| crystal | symmetry | functional | result |
|---|---|---|---|
| MgNiAl4 | Pmma, orthorhombic | DFT (r2SCAN) | density 3.27 g/cm³; energy above competing phases -2 meV/atom; cohesive energy 3.74 eV/atom; states at Fermi level 0.28 per eV per atom |
| Cu2InAlTe4 | I-4, tetragonal | DFT (r2SCAN) | density 5.61 g/cm³; energy above competing phases 3 meV/atom; cohesive energy 3.25 eV/atom |
| Ba2CdSe3 | Pnma, orthorhombic | r²SCAN+rVV10 | density 5.56 g/cm³; energy above competing phases -30 meV/atom; cohesive energy 4.18 eV/atom |
| YCu4Si3 | P4/mmm | DFT (r2SCAN) | density 5.96 g/cm³; energy above competing phases 38 meV/atom; cohesive energy 4.59 eV/atom; states at Fermi level 0.29 per eV per atom |